First-principles data

(0001)-oriented TiMo4 surface (R-3m, rhombohedral), thickness t = 18.1 Å; DFT (PBEsol); electron work function: 4.06 eV
Mg3Pd2AuGa3 (P-62m, hexagonal); DFT (PBEsol) (remark: doubtful); N(E) within ~0.4 eV of E_F: 0.307 states/eV per atom
(111)-oriented Ba2MgH6 surface (Fm-3m, cubic), thickness t = 9.2 Å; HSE06 hybrid DFT; IP: 4.43 eV
TiSiO4, slab cut parallel to the (010) plane, ≈9-Å-thick layer, indices in the ordered crystal's lattice basis; r2SCAN meta-GGA; IP: 8.06 eV
(100)-oriented Fe4Co3Pd surface (I4/mmm, tetragonal), thickness t = 3.8 Å; PBEsol+DMFT; largest long-lived d-shell local moment in the paramagnetic state: 2.697 μB; maximum instantaneous local moment of a d shell: 2.858 μB
La2Pd4Pt2Ga (C2/m, monoclinic); rMS-RPBEl (remark: doubtful: it includes the strain energy of another functional's geometry); energy relative to the composition-weighted average of La2Pt6Ga and La2Pd6Ga in their C2/m forms: -12.65 meV/atom
Ga2AlBAs4 (R3m, rhombohedral), neutral vacant Al site, 72 atoms per supercell, pure elements as reference; HSE06 hybrid DFT (remark: doubtful: it includes the strain energy of another functional's geometry); defect formation enthalpy ΔH_f: 3.98 eV
CdAuIn (F-43m, cubic); HSE06 hybrid DFT; calculated band gap: 0.00 eV
KLiMgO2 (C2/m, monoclinic); HSE06 hybrid DFT; calculated band gap: 5.09 eV
YZnGeN3 (Cc, monoclinic), In atom occupying a Ge lattice site, 1 of 6 replaced; r2SCAN-L; calculated max. energy gap near E_F: 1.951 eV; calculated E_LUMO − E_HOMO: 0.120 eV
Sc2S3 (R-3, rhombohedral), Ti atom occupying a Sc lattice site (site 1 of 3), 1 of 12 replaced; DFT (PBEsol); calculated E_LUMO − E_HOMO: 0.152 eV
Ag2ZnCl4 (I-4, tetragonal), Se atom occupying a Cl lattice site, dopant: Se, 12.5%; r2SCAN meta-GGA (remark: doubtful); c-axis lattice parameter: 10.93 Å